At the B3LYP-D4/C-PCM level, the intermediate in the aqueous cleavage of the In-N bond of [In(OH)3-NH2]⁻ (a cluster model of InN in an alkali) by H3PO4 (3 further explicit waters, etchant at 1 mol/L, a path on which the metal first binds the new group; at this point: with the bond whole and a new group other than water on the metal) shows a In-N distance (bond to the leaving group) of 2.269 Å.
At the ωB97X-D3(BJ) level, the gas-phase conversion of InF3 to In(NH2NH)F2 via protonolysis by N2H4 with release of HF shows a In-N distance (new bond in the first product) of 1.98 Å, a In-N Mayer bond order (new bond in the first product) of 1.13, a Hirshfeld charge on the In in the first product of 0.86 e, a H-F distance (new bond in the second product) of 0.93 Å and a H-F Mayer bond order (new bond in the second product) of 0.97.
According to B3LYP-D4/C-PCM, the transition state in the aqueous cleavage of the In-N bond of In(OH)F(H2O)-NHIn(OH)2(H2O) (a cluster model of InN) by OH⁻ (3 further explicit waters, etchant at 1 mol/L, hydrolysis; at this point: In-N breaks) has a In-N distance (bond to the leaving group) of 3.145 Å and a magnitude of the imaginary frequency of 108 cm-1.